DFT results

(001)-oriented polar orthorhombic ZrO2 (space group Pca2_1) between short-circuited (110)-oriented tungsten electrodes, 8 cation planes thick, bcc W strained to fit the film, abrupt single-domain model, polarization counted from cubic fluorite, with 1/2 O added and 1/2 H added for each outermost cation at its top interface, polarized toward the top interface by RPBE on r2SCAN+rVV10 geometries (remark: not checked against measurements) -> out-of-plane electric field in the film (negative when opposite to the polarization) -1.0 MV/cm